DFT results

orthorhombic MgRuGa in Amm2 | r2SCAN | imaginary part of the interband dielectric function at 3 eV: 8.9 | imaginary part of the interband dielectric function at 5 eV: 13
Fe2(SeO4)3 in P21/c | r2SCAN+U | occupation n_3d per Fe atom: 5.6 | normalized first moment of the occupied Fe 3d projected density of states about the VBM: -5.61 eV | occupation n_4p per Se atom: 1.4 | normalized first moment of the occupied Se 4p projected density of states about the VBM: -5.46 eV | occupation n_2p per O atom: 4.9 | normalized first moment of the occupied O 2p projected density of states about the VBM: -2.34 eV
cubic Ba2TiPoO6 in Fm-3m | r2SCAN | electric field gradient (EFG) Vzz at barium nuclei: 0.00 ×10²¹ V/m² | electric field gradient (EFG) Vzz at titanium nuclei: 0.00 ×10²¹ V/m² | electric field gradient (EFG) Vzz at polonium nuclei: 0.00 ×10²¹ V/m² | electric field gradient (EFG) Vzz at oxygen nuclei: 4.66 ×10²¹ V/m² | ηQ(O): 0.00 | size of the O NMR quadrupolar coupling CQ: 2.88 MHz
Ruddlesden-Popper Sr3Cr2O7 in I4/mmm | r2SCAN+U | electric field gradient (EFG) Vzz at chromium nuclei: 2.35 ×10²¹ V/m² | ηQ(Cr): 0.00 | size of the Cr NMR quadrupolar coupling CQ: 8.53 MHz | highest ν_NQR(Cr): 4.27 MHz
hexagonal YMgGa4 in P-6m2 | r2SCAN | real permittivity ε′ at 633 nm: -9.7 | absorptive part ε2 of the complex permittivity for 633 nm light: 28
orthorhombic K3ScSb2 in Ibam | HSE06 | calculated bandgap: 1.68 eV
LaZn3Al in Cmme | r2SCAN | bulk modulus K: 78 GPa
monoclinic La6Rh2O in P21/c | r2SCAN | cell volume per atom: 27.8 A^3/atom
trigonal Li2Tl3MoF9 in P-3m1 | r2SCAN+U | site-projected magnetic moment of Mo: 1.13 Bohr magnetons
trigonal ScZnAlGe2 in P3m1 | r2SCAN | size of the Zn NMR quadrupolar coupling CQ: 4.92 MHz | highest ν_NQR(Zn): 1.48 MHz | electric field gradient (EFG) Vzz at aluminum nuclei: -0.33 ×10²¹ V/m² | ηQ(Al): 0.00 | size of the Al NMR quadrupolar coupling CQ: 1.18 MHz | highest ν_NQR(Al): 0.354 MHz
La3N2 in R-3m | r2SCAN+rVV10 | average QTAIM charge of La: 1.27 e | average QTAIM charge of N: -1.81 e
tetragonal CrPt2Au in P4/mmm | r2SCAN | magnetization: 0.64 T | spin polarization at the Fermi level: 64 %
trigonal Na14Zn2S9 in P-3 | r2SCAN | distance between the nearest zinc and sulfur atoms: 2.40 Å | distance between the nearest sodium and sulfur atoms: 2.74 Å
NiRhCuAl in F-43m | r2SCAN | imaginary part of the interband dielectric function at 0.5 eV: 22 | imaginary part of the interband dielectric function at 0.75 eV: 29 | imaginary part of the interband dielectric function at 1 eV: 33 | imaginary part of the interband dielectric function at 1.25 eV: 31 | imaginary part of the interband dielectric function at 1.5 eV: 30 | imaginary part of the interband dielectric function at 2 eV: 19
Li3IBr2 in Imm2 | r2SCAN+rVV10 | size of the Br NMR quadrupolar coupling CQ: 10.4 MHz | highest ν_NQR(Br): 5.92 MHz
orthorhombic Co3Ir in Pmm2 | r2SCAN | ρλ product along the least favorable axis: 10.6 ×10⁻¹⁶ Ω m² | degree of spin polarization of the current: 32 %
rhombohedral Na3CuCl6 in R-3m | HSE06 | calculated bandgap: 1.49 eV
monoclinic Cs2PaSe3 in C2/m | r2SCAN+rVV10 shifted to the HSE06 gap | refractive index at 589 nm normal to the ab plane: 2.13 | refractive index along the b axis at 589 nm: 2.18 | refractive index along the a axis at 589 nm: 2.19
orthorhombic SrLu2Se4 in Pnma | r2SCAN+rVV10 | distance between the nearest lutetium and selenium atoms: 2.75 Å | distance between the nearest strontium and selenium atoms: 3.17 Å
Pu3Co in Cmcm | r2SCAN | average QTAIM charge of Pu: 0.38 e | average QTAIM charge of Co: -1.15 e
rhombohedral LaNiPt2Al4 in R-3m | r2SCAN | occupation n_5d per Pt atom: 9.0 | occupied Pt 5d band center relative to the Fermi level: -4.32 eV | occupation n_3p per Al atom: 2.2 | occupied Al 3p band center relative to the Fermi level: -3.95 eV
orthorhombic ordered LaSb0.25As0.75 in Pmmm | r2SCAN+rVV10 | R at λ = 450 nm: 35 % | R at λ = 550 nm: 32 % | R at λ = 633 nm: 34 % | R at λ = 650 nm: 34 %
orthorhombic YIrGa4 in Cmcm | r2SCAN | rigidity modulus: 45.8 GPa | modulus of elasticity: 120 GPa | Poisson's ratio: 0.31 | density: 8.64 g/cc | modulus of hydrostatic compression: 103 GPa | universal anisotropic index: 0.56
tetragonal Fr3Na(O2)4 in I-42m | r2SCAN | cell volume per atom: 22.7 A^3/atom